First-principles data

Task: estimate the r2SCAN+rVV10 shifted to the HSE06 gap result for BeSiSb2 in No. 122.
Answer: refractive index at 589 nm (across c) 4.16 and refractive index at 589 nm (along c) 4.10

Task: estimate the r²SCAN result for Sr6Sn2Ge in No. 189.
Answer: bulk modulus 30 GPa

Task: estimate the r²SCAN result for V2Fe5SiB2 in P4/mbm.
Answer: elastic constant (C11) 530 GPa, elastic constant (C12) 175 GPa, elastic constant (C13) 165 GPa, elastic constant (C33) 556 GPa, elastic constant (C44) 213 GPa and elastic constant (C66) 200 GPa

Q: What does r2SCAN+rVV10 give for Cs4La3PaSe8 in No. 166?
A: The largest spin moment within a sphere is 1.29 μB.

Task: estimate the r2SCAN+rVV10 result for La6Ge3SeS2 in No. 12.
Answer: reflectance (450 nm) 33 %, reflectance (550 nm) 29 %, reflectance (633 nm) 32 % and reflectance (650 nm) 33 %

Task: estimate the r2SCAN+rVV10 result for BaSnSb in No. 129.
Answer: reflectance (450 nm) 30 %, reflectance (550 nm) 33 %, reflectance (633 nm) 41 % and reflectance (650 nm) 43 %

Task: estimate the r²SCAN result for full-Heusler Rh2MnPb.
Answer: states at the Fermi level 0.32 per eV per atom

Task: estimate the r²SCAN result for Sr3Zn2Si2 in No. 12.
Answer: mean Bader basin volume (Sr) 21.1 Å³, mean Bader basin volume (Zn) 26.2 Å³ and mean Bader basin volume (Si) 36.0 Å³

Task: estimate the r²SCAN result for double perovskite Sr2GdTaO6.
Answer: sizes of spin moments (with spin-orbit coupling, Gd) 6.81 μB and net spin moment (with spin-orbit coupling) 6.97 μB per formula unit

Task: estimate the r²SCAN result for Na3Tl(NO3)4 in R32.
Answer: mean Bader charge (Na) 0.91 e, mean Bader charge (Tl) 0.88 e, mean Bader charge (N) 0.90 e and mean Bader charge (O) -0.60 e

Task: estimate the r²SCAN result for Cr2MnAl in No. 99.
Answer: mean Bader charge (Cr) -0.06 e, mean Bader charge (Mn) -0.45 e and mean Bader charge (Al) 0.57 e

Task: estimate the r2SCAN+rVV10 result for Rb2TeI2Br4 in I4/mmm.
Answer: distance to the next valence band 0.77 eV